r2SCAN gives TbAl2Ge2 in P-3m1 a mean Bader atomic volume of terbium of 18.3 Å3, a mean Bader atomic volume of aluminum of 9.2 Å3 and a mean Bader atomic volume of germanium of 33.5 Å3.
r2SCAN predicts that ThCuPO in P4/nmm has an interband imaginary permittivity ε″ at 3 eV of 18 and an interband imaginary permittivity ε″ at 5 eV of 5.8.
r2SCAN predicts that MgFe4B4 in P4_2/n has a Vzz(B) of 1.55 ×10²¹ V/m², a B-site field-gradient asymmetry parameter of 0.10, a B quadrupolar coupling constant CQ (absolute value) of 1.52 MHz and a B NQR frequency ν_NQR (highest line) of 0.761 MHz.
r2SCAN gives SrCa2GeN in P4/mmm an average interband contribution to Im(ε) in the 800–2500 nm range of 9.0.